First-principles data

[PET-MAD-S 1.6 (machine-learned potential)] AuAsTe [P21/c]: frequency of the lowest Γ-point optical mode (negative values denote imaginary frequencies) = 16.66 1/cm